{"compound": "monoclinic BaTa3O6", "space_group": "#8", "system": "neutral vacancy on the O sublattice (V_{O}), 30-atom cell", "method": "DFT-PBE", "density of states within about 0.4 eV of the Fermi level [states/eV per atom]": 0.363}
{"compound": "hexagonal SnSi3", "space_group": "#187", "system": "neutral vacancy on the Sn sublattice (V_{Sn}), 32-atom cell", "method": "DFT (LDA)", "density of states within about 0.4 eV of the Fermi level [states/eV per atom]": 0.167}
{"compound": "C11b niobium disilicide", "method": "DFT (LDA)", "density of states within about 0.4 eV of the Fermi level [states/eV per atom]": 0.347}
{"compound": "cubic Laves phase NbCo2", "system": "Ti-on-Nb substitution (Ti_{Nb}), 1 in 8", "method": "optB86b-vdW", "density of states within about 0.4 eV of the Fermi level [states/eV per atom]": 1.584, "spin polarisation near the Fermi level [%]": -2.59, "net spin moment of the cell [μB]": 1.68, "largest spin moment on one atom [μB]": 0.116}
{"compound": "rhombohedral NbW2V3C3", "space_group": "#146", "method": "TPSS", "density of states within about 0.4 eV of the Fermi level [states/eV per atom]": 0.479, "energy of mixing from NbVC and WVC in the P3m1 structure [meV/atom]": -8.020}
{"compound": "tetragonal HfZrN2", "space_group": "#123", "system": "B-on-N substitution (B_{N}) (next to 2 Hf and 4 Zr), 1 in 16", "method": "r2SCAN+rVV10", "density of states within about 0.4 eV of the Fermi level [states/eV per atom]": 0.296}
{"compound": "GaAlNAs", "space_group": "P3m1", "system": "neutral Al vacancy, 36-atom cell", "method": "DFT-PBE", "density of states within about 0.4 eV of the Fermi level [states/eV per atom]": 0.132}
{"compound": "trigonal WVS2Se2", "space_group": "#156", "method": "vdW-DF-cx", "density of states within about 0.4 eV of the Fermi level [states/eV per atom]": 0.326, "spin polarisation near the Fermi level [%]": -16.98, "largest spin moment on one atom [μB]": 0.685}
{"compound": "CoNiSi4", "space_group": "R-3m", "system": "Mn substituting for Ni, 1 in 4", "method": "DFT-PBEsol", "density of states within about 0.4 eV of the Fermi level [states/eV per atom]": 0.339}
{"compound": "YBCO (YBa2Cu3O7)", "system": "Cl substituting for O (site 3 of 4), 14.3% Cl", "method": "WC", "remark": "doubtful", "density of states within about 0.4 eV of the Fermi level [states/eV per atom]": 0.477}
{"compound": "trigonal In2NP", "space_group": "#156", "system": "neutral antisite P on the In sublattice (P_{In}) (next to 3 N and 1 P), 36-atom cell", "method": "DFT-PBEsol", "density of states within about 0.4 eV of the Fermi level [states/eV per atom]": 0.167}
{"compound": "TaNbN2", "space_group": "P-6m2", "system": "neutral Nb-on-Ta antisite, 48-atom cell", "method": "TPSS", "density of states within about 0.4 eV of the Fermi level [states/eV per atom]": 0.181}
{"compound": "rhombohedral TiTaCo8Cu2", "space_group": "#160", "system": "Au-on-Co substitution (Au_{Co}) (site 4 of 4), 4.17% Au", "method": "DFT-PBEsol", "density of states within about 0.4 eV of the Fermi level [states/eV per atom]": 1.207, "spin polarisation near the Fermi level [%]": -46.05, "net spin moment of the cell [μB]": 17.8, "largest spin moment on one atom [μB]": 1.027}
{"compound": "hcp zinc(10-10) surface", "space_group": "#194", "system": "6.8 Å film", "method": "DFT-PBEsol", "remark": "doubtful", "density of states within about 0.4 eV of the Fermi level [states/eV per atom]": 0.321}
{"compound": "hexagonal TaVWN3", "space_group": "#174", "system": "Nb-on-Ta substitution (Nb_{Ta}), 16.7% Nb", "method": "revTPSS", "density of states within about 0.4 eV of the Fermi level [states/eV per atom]": 0.561}
{"compound": "TiNbRu4Al2", "space_group": "R-3m", "method": "DFT-PBE", "remark": "doubtful", "density of states within about 0.4 eV of the Fermi level [states/eV per atom]": 0.472}
{"compound": "1T-titanium diselenide", "system": "Sn-on-Ti substitution (Sn_{Ti}), 1 in 9", "method": "rev-vdW-DF2", "density of states within about 0.4 eV of the Fermi level [states/eV per atom]": 0.401}
{"compound": "MnBi", "space_group": "P63/mmc", "system": "Sb substituting for Bi, 25% Sb", "method": "DFT-PBEsol", "remark": "doubtful", "density of states within about 0.4 eV of the Fermi level [states/eV per atom]": 0.759, "spin polarisation near the Fermi level [%]": -23.83}
{"compound": "CaCuP", "space_group": "P63/mmc", "system": "Si substituting for P, 1 in 8", "method": "DFT (LDA)", "density of states within about 0.4 eV of the Fermi level [states/eV per atom]": 0.157}
{"compound": "MgLaGa", "space_group": "P31m", "system": "neutral La vacancy, 27-atom cell", "method": "DFT-PBEsol", "density of states within about 0.4 eV of the Fermi level [states/eV per atom]": 0.575}
{"compound": "orthorhombic Al2Cu", "space_group": "#63", "system": "neutral vacancy on the Al sublattice (V_{Al}) (next to 6 Al and 6 Cu), 36-atom cell", "method": "DFT-PBEsol", "density of states within about 0.4 eV of the Fermi level [states/eV per atom]": 0.346}
{"compound": "tetragonal Ni4MnCu3", "space_group": "#139", "method": "PW91", "remark": "doubtful", "density of states within about 0.4 eV of the Fermi level [states/eV per atom]": 0.901, "spin polarisation near the Fermi level [%]": -15.31}
{"compound": "monoclinic PtPd3Ge4", "space_group": "#6", "system": "neutral antisite Ge on the Pt sublattice (Ge_{Pt}), 32-atom cell", "method": "DFT-r2SCAN", "density of states within about 0.4 eV of the Fermi level [states/eV per atom]": 0.324}
{"compound": "Pt4SiGe", "space_group": "Cmmm", "method": "r2SCAN+D3(BJ)-ATM", "density of states within about 0.4 eV of the Fermi level [states/eV per atom]": 0.251, "energy of mixing from Pt2Si and Pt2Ge in the I4/mmm structure [meV/atom]": 7.079}